Calculated properties

Crystal	Symmetry	Theory	Remark	DOS near EF (about ±0.2 eV) [states/eV per atom]
hexagonal CuNi	P6̄m2, #187	LDA (VWN)	doubtful	0.827